Calculated properties

ordered SnSe0.2Te0.8 (space group #166) by HSE (remark: doubtful: the gap is so narrow that the bands may be crossed or inverted) => calculated smallest direct gap 0.124 eV